{"formula": "Ca+Ge co-substituted rocksalt AlN (cation-site fractions: 25% Ca, 25% Ge)", "case": "fully relaxed Al24Ca12Ge12N48 supercell, one special quasi-random structure", "xc": "r2SCAN+rVV10", "mean Bader charge of Al [e]": 2.50, "mean Bader charge of Ge [e]": 1.99, "mean Bader charge of Ca [e]": 1.44, "mean Bader charge of N [e]": -2.11}
{"formula": "B/Gd co-substituted AlN in the layered hexagonal phase, kept flat, with cation-site fractions of 8.33% and 8.33%, respectively", "case": "fully relaxed Al40B4Gd4N48 supercell, one special quasi-random structure", "xc": "r2SCAN+rVV10", "mean Bader charge of Al [e]": 2.51, "mean Bader charge of B [e]": 2.23, "mean Bader charge of Gd [e]": 1.86, "mean Bader charge of N [e]": -2.43}